DFT results

1. CdY₃C (Pm-3m), in the MgY₃C lattice: HISS DOS within ~0.2 eV of E_F 0.923 states/eV per atom
2. SrAu₂Sn (R-3m): HSE06 DOS within ~0.2 eV of E_F 0.265 states/eV per atom, ⟨v_F⟩ 10.88 10⁵ m/s